{"compound": "wurtzite AlN", "space_group": "P63mc", "system": "Hf on Al's site next to a vacancy of Al, charge -1, spin 1/2, about C1 symmetry, nucleus: Al with 4 N at 1.88 to 1.90 Å, 4.6 Å from the atom with the most spin", "method": "PBEsol on HSE06 geometries", "remark": "the isotropic part lacks core polarization", "isotropic ²⁷Al hyperfine coupling a [MHz]": 6.15, "axial ²⁷Al hyperfine coupling b (A∥ = a + 2b) [MHz]": 1.19}